Calculated properties

| crystal | space group | case | functional | remark | result |
|---|---|---|---|---|---|
| GaAs | - | defect pair of substitutional zinc on the gallium site and an arsenic-on-gallium antisite defect, in its lowest form at each charge | DD-r2SCAN | - | lowest principal elastic dipole moment at charge +1 and EF = Ev (positive sign: defect expands the lattice) 1.7 eV; median eigenvalue of Pij for q = +1 and EF = Ev (positive = lattice expansion) 1.8 eV; largest principal elastic dipole component, q = +1, Fermi level referenced to and set at the VBM (positive sign for lattice dilation) 1.8 eV |
| reaction of the F⁻ anion with the silicon nitride model compound SiF3-N(SiH3)2 to break the Si–N bond under aqueous conditions | - | 4 further explicit waters, etchant at 1 mol/L, an alternative to the lowest path found, associative path | ωB97M-V/SMD//B3LYP-D4 | this method missed its lab check; rough, as a constrained structure stands in for a saddle; ωB97M-V's Si-N barriers are far below those from measured etch rates | Gibbs energy of activation at 25 °C taken as the largest increase from the reactants or any preceding minimum 54.9 kJ/mol |
| gaseous Cu(OAc)2 | - | name: bis(acetato)copper | binary-encounter-Bethe (BEB) theory on G0W0 levels//ωB97X-D3(BJ) | not checked against measurements | ⟨σ_ion v⟩ for Maxwellian electrons at kT_e = 2 eV 2e-16 m³/s; ⟨σ_ion v⟩ for Maxwellian electrons at kT_e = 3 eV 2.1e-15 m³/s; ⟨σ_ion v⟩ for Maxwellian electrons at kT_e = 5 eV 1.6e-14 m³/s; ⟨σ_ion v⟩ for Maxwellian electrons at kT_e = 10 eV 1e-13 m³/s |
| pristine tetragonal W2N (001), isostructural with β-Mo2N | - | ordered monolayer of the carboxylic acid C9H18O2 (R-COOH → RCOO* + ½ H2, R = octyl), 5.46 molecules per nm², 1 per cell | rev-vdW-DF2 | - | number of gauche defects in the chains 0 per cell; avg. no. of bonds to substrate 2 per molecule; mean bond length between adsorbate O and surface W 2.10 Å |
| dissociation of adsorbed COOH into adsorbed COH and O on Ir(100) | - | - | r2SCAN+rVV10//rev-vdW-DF2 | the same calculation in rev-vdW-DF2 missed its lab check | activation energy (Ea) relative to the adsorbed reactant state 0.86 eV |
| amorphous SiOCN network in which 11% of the atoms are hydrogen (simulation cell Si40O40N18C10H14) | - | reaction Si-O + H2S → Si-SH + H-O of one molecule with one Si-O bond, at one 1.63 Å bond picked for a low transition state, with the attacked Si bonded to 4 O, and the leaving O to 2 Si at an angle of 144° to the bond | r2SCAN on r2SCAN+rVV10 geometries | the same calculation in r2SCAN+rVV10 missed its lab check on reaction energies; the glass is a bond-switching model | ΔE_rxn (vs. free molecule + empty glass, negative = favourable) 0.40 eV |
| pristine m-HfO2(001) | - | ordered monolayer of the alcohol C10H5F17O (R-OH → RO* + H*, R = 1H,1H,2H,2H-perfluorodecyl, H* on a surface anion) | BEEF-vdW on rev-vdW-DF2 geometries | not checked against measurements; the surface may rebuild to a lower form; a small difference, which magnifies errors; at one density or more, the reference surface relaxed to a lower form | ΔE per added molecule (1.90 → 2.53 molecules/nm², ΔE < 0 favorable) -1.3 eV |
| P adatom on Re(0001) | - | - | r2SCAN+rVV10 | not checked against measurements | Eb of the adatom relative to the free atom (negative = bound) -5.431 eV |
| gas-phase abstraction Ru(C6H6)(chd) + F → Ru(cyclo[CH2CHCHCHCHCH])(C6H6) + HF | - | chd: 1,3-cyclohexadiene | collision theory for hard spheres 5 Å across | not checked against measurements; no saddle was found, and the real rate may be far lower | upper limit to log₁₀ k at 100 °C (high-pressure limit, k in cm³ molecule⁻¹ s⁻¹) -9.3; upper limit to log₁₀ k at 200 °C (high-pressure limit, k in cm³ molecule⁻¹ s⁻¹) -9.2; upper limit to log₁₀ k at 300 °C (high-pressure limit, k in cm³ molecule⁻¹ s⁻¹) -9.2; upper limit to log₁₀ k at 400 °C (high-pressure limit, k in cm³ molecule⁻¹ s⁻¹) -9.2 |
| rutile SnO2 | P42/mnm | defect pair of substitutional zinc on the tin site and substitutional niobium on the tin site, in its lowest form at each charge | HSE06 hybrid DFT | the supercell may bias an open shell's anisotropy; not checked against measurements | strain derivative of the formation energy in charge state 0 under tensile biaxial strain in the (001) plane -39 meV/%; ∂E_form/∂ε for [100] uniaxial loading with free lateral relaxation, tensile strain positive, charge 0 -8 meV/% |
| bare InP(110) | - | recoil ejection of In from the surface, kick along the outward normal to the In atom, which has 3 In-P bonds to the surface and lies 0.64 Å below the highest atom, 1.47 nm² cell at 0 K, one trajectory after a recoil of 6.812 eV | r2SCAN molecular dynamics | - | maximum restoring force on the In atom 2.42 eV/Å; In rise at F_max 1.16 Å; angle between the flight direction and the surface normal as the In comes clear 10 °; in-plane Ek of the In recoil as it escapes the surface 0.03 eV; slab KE as In clears the surface 0.64 eV; maximum slab-atom displacement d_max as the In clears the surface 0.85 Å |
| gas-phase formation of MoO2(OOH)I and HI from MoO2I2 and H2O2 by protonolysis | - | - | CCSD(T)//ωB97X-D3(BJ) | the same calculation in ωB97M-V missed its lab check on activation energies; its basis overbinds saddles with such heavy atoms, so the barrier is probably too low | activation enthalpy at 298 K relative to the separated reactants on the singlet surface 42.4 kJ/mol |